First-principles data

formula  space group  system  functional  surface energy γ̄ (mean of top and bottom surfaces) [J m-2]  average of the principal surface stresses (mean of both faces, tension positive) [N/m]
In2BiAs(1 0 1)  I-42d  top layer In, then As and, on the other side, top layer Bi, then In  r2SCAN+rVV10  0.74  1.1